Simulation summary

formula	space group	case	theory	remark	result	experiment
WMo2O8	P-3m1, #164	biaxial ε∥ = -3%, (0001) plane	r2SCAN meta-GGA	-	DOS within ~0.4 eV of EF 0.246 states/eV per atom	-
TaTiRu10	Imm2, #44	-	r2SCAN+D3(BJ)-ATM+SOC	-	DOS within ~0.4 eV of EF 1.015 states/eV per atom	-
Sc4Bi3SbSe4	I4mm, #107	-	SCAN	-	DOS within ~0.4 eV of EF 0.468 states/eV per atom	-
SrCa3P2	R-3m, #166	-	r2SCAN+D3(BJ)	-	DOS within ~0.4 eV of EF 0.461 states/eV per atom; frequency of the highest optical mode at Γ in the computed cell 292.9 cm^-1; energy relative to the composition-weighted average of Sr2P and Ca2P in their R-3m forms 2.643 meV atom⁻¹	-
VAu5	P2/m, #10	biaxial ε∥ = +1.5%, (001) plane	HSEsol	-	DOS within ~0.4 eV of EF 0.275 states/eV per atom; maximum atom-resolved spin moment 2.639 μB; energy difference ΔE with respect to the unstrained lattice 2.984 meV atom⁻¹; average in-plane stress (tensile positive) 1.928 GPa	-
LaYSeS	Cm, #8	-	DFT (PBEsol)	-	DOS within ~0.4 eV of EF 0.464 states/eV per atom	-
Sr4Au4Bi3Sb	P-43m, #215	-	r2SCAN+SOC	doubtful	DOS within ~0.4 eV of EF 0.147 states/eV per atom	-
BaSi	Pnma, #62	-	DFT (PBEsol)	-	DOS within ~0.4 eV of EF 0.464 states/eV per atom	-
BaSrRuCdO6	Cm, #8	-	DFT (PBEsol)	-	DOS within ~0.4 eV of EF 0.402 states/eV per atom; spin polarisation of the electronic states near the Fermi level 73.55 %; frequency of the highest optical mode at Γ in the computed cell 716.1 cm^-1; maximum atom-resolved spin moment 1.053 μB; energy relative to the composition-weighted average of Sr2RuCdO6 and Ba2RuCdO6 in their C2/m forms 5.939 meV atom⁻¹	-
Mg3Nd	Fm-3m	-	HSE06 hybrid DFT	doubtful: the run may have ended in a false, metastable or unconverged electronic or spin state	DOS within ~0.4 eV of EF 1.390 states/eV per atom; spin polarisation of the electronic states near the Fermi level 56.20 %; maximum atom-resolved spin moment 3.727 μB	ordered moment = 1.3 μB (DO3, for Nd, 2 K, neutron diffraction)
Ga2SbBi	I-42d, #122	-	PBEsol+D3	-	DOS within ~0.4 eV of EF 0.070 states/eV per atom	-
In3VNi2Se6	P-62m, #189	-	DFT (PBEsol)	-	DOS within ~0.4 eV of EF 0.717 states/eV per atom; frequency of the highest optical mode at Γ in the computed cell 306.2 cm^-1	-
NbPd3	Fmmm, #69	-	HISS	-	DOS within ~0.4 eV of EF 0.327 states/eV per atom	-
Sn3Ge	C2/m, #12	-	DFT (PBEsol)	-	DOS within ~0.4 eV of EF 0.174 states/eV per atom	-
WRe3S6Te2	P3m1, #156	-	rVV10	-	DOS within ~0.4 eV of EF 0.617 states/eV per atom; spin polarisation of the electronic states near the Fermi level 7.78 %; isotropic shear modulus μ (Hill approximation) 18.47 GPa; E_Hill 48.11 GPa; elastic modulus C11 99.85 GPa; elastic modulus C12 55.77 GPa	-
CdSe	Fm-3m	-	DFT (PBEsol)	-	DOS within ~0.4 eV of EF 0.375 states/eV per atom; frequency of the highest optical mode at Γ in the computed cell 159.2 cm^-1	-
CaPt3Al2	P6/mmm, #191	-	DFT-LDA	doubtful	DOS within ~0.4 eV of EF 0.270 states/eV per atom	-
ZnGePAs	Cm, #8	-	HSE06 hybrid DFT	-	DOS within ~0.4 eV of EF 0.038 states/eV per atom	-
ScAu	P4/nmm, #129	-	r2SCAN meta-GGA	-	DOS within ~0.4 eV of EF 0.880 states/eV per atom; frequency of the highest optical mode at Γ in the computed cell 206.8 cm^-1	-
CoTiNi2N	P4/mmm, #123	constrained to the CoPtNi2N lattice	PBEsol+SOC	doubtful	DOS within ~0.4 eV of EF 1.232 states/eV per atom; maximum atom-resolved spin moment 0.799 μB; maximum absolute m_orb over all atomic sites 0.036 μB	-
Pd6HfSn	Fm-3m, #225	-	r2SCAN meta-GGA	-	DOS within ~0.4 eV of EF 0.184 states/eV per atom; isotropic shear modulus μ (Hill approximation) 78.09 GPa; E_Hill 205.3 GPa; frequency of the highest optical mode at Γ in the computed cell 219.6 cm^-1; energy relative to the composition-weighted average of Pd3Sn and Pd3Hf in their Pm-3m forms 17.30 meV atom⁻¹; Hill-averaged Poisson ratio 0.315	-
TaWO4	P-42_1m, #113	-	DFT (PBEsol)	-	DOS within ~0.4 eV of EF 0.381 states/eV per atom; isotropic shear modulus μ (Hill approximation) 122.1 GPa; E_Hill 319.7 GPa; elastic modulus C11 399.0 GPa; elastic modulus C12 298.1 GPa; elastic modulus C13 187.3 GPa	-
NbWMo2Si8	Pmmm, #47	-	r2SCAN+SOC	-	DOS within ~0.4 eV of EF 0.211 states/eV per atom	-
Mn2Pb	P6_3/mmc, #194	-	PBEsol+SOC	-	DOS within ~0.4 eV of EF 0.895 states/eV per atom; maximum atom-resolved spin moment 3.132 μB; maximum absolute m_orb over all atomic sites 0.033 μB	-
Sc2MnFeAu8	I4/mmm, #139	-	v2-sregTM	-	DOS within ~0.4 eV of EF 0.491 states/eV per atom; spin polarisation of the electronic states near the Fermi level -24.49 %; maximum atom-resolved spin moment 4.022 μB	-
BaSr3Ni4Si4	I4mm, #107	P = 3 GPa	HSEsol+SOC	-	DOS within ~0.4 eV of EF 0.496 states/eV per atom	-
CaYCo2Ge2	C2/m	-	optB86b-vdW	-	DOS within ~0.4 eV of EF 0.819 states/eV per atom	-
SrCu2O3	Cmmm, #65	-	r2SCAN meta-GGA	-	DOS within ~0.4 eV of EF 0.296 states/eV per atom	-
Hf3Ag2AuZn6	Immm, #71	-	WC	-	DOS within ~0.4 eV of EF 0.414 states/eV per atom	-
TiVIr2O8	Immm	-	DFT-LDA	-	DOS within ~0.4 eV of EF 0.440 states/eV per atom; spin polarisation of the electronic states near the Fermi level 17.34 %; maximum atom-resolved spin moment 0.506 μB	-
Ge2Se	P2_1/m, #11	-	r2SCAN+rVV10	-	DOS within ~0.4 eV of EF 0.064 states/eV per atom; frequency of the highest optical mode at Γ in the computed cell 309.3 cm^-1	-
SiTe2	Fd-3m, #227	-	mBEEF	doubtful	DOS within ~0.4 eV of EF 0.458 states/eV per atom	-